First-principles data

crystal  space group  case  method  result
gamma-MoC  P-6m2, no. 187  nitrogen replacing carbon, sublattice concentration 1/18  r²SCAN  lattice constant a 2.909 Å; lattice constant c 2.816 Å; mean distance from the doped site to its 6 nearest neighbours 2.191 Å; change in volume per atom -0.188 %
tetragonal Ti2NbRu3  P4/mmm, no. 123  palladium replacing ruthenium (site 3 of 4), doped with 4.17% palladium  r²SCAN  lattice constant a 3.071 Å; lattice constant c 18.95 Å; change in volume per atom 0.339 %
orthorhombic CaTeO4  Pbcn, no. 60  zinc replacing calcium, sublattice concentration 1/8  r²SCAN  lattice constant a 5.157 Å; lattice constant b 12.59 Å; lattice constant c 5.003 Å; mean distance from the doped site to its 6 nearest neighbours 2.244 Å; change in volume per atom -2.270 %
RaCuB2O5  C2  -  r²SCAN  lattice constant a 6.536 Å; lattice constant b 9.220 Å; lattice constant c 4.187 Å; β of the conventional cell 96.14 °